Simulation summary

When the etch step (*NH)2(*O)SiF + CH3F(g) → (*NH)(*O)SiF2 + *NH(CH3) (CH3F breaking the Si-N back bond; NH in place of two of the site's O neighbours) on OH-terminated α-cristobalite SiO2(101) (4.9 single silanols/nm²) (1.63 nm² slab cell) is calculated with rev-vdW-DF2//r2SCAN+rVV10 (remark: not checked against measurements), the pre-reaction adsorption energy, negative for a bound state is -0.44 eV, the reaction energy with the separated reactants as the zero of energy is 0.27 eV and the energy change of reaction from isolated reactants to product, best site found is -0.33 eV.
When the reaction GeCl2(g) → GeCl2* (addition to dangling bonds; the Ge atom bridges the two sites) at the two atoms of one dimer (bare Si and bare Si) on otherwise H-covered Si(001) with a (2×1) reconstruction (in-plane supercell area 2.36 nm²) is calculated with RPBE//r2SCAN+rVV10 (remark: not checked against measurements; one of the step's bonds has already formed), the adsorption energy prior to reaction, negative for binding is -1.49 eV.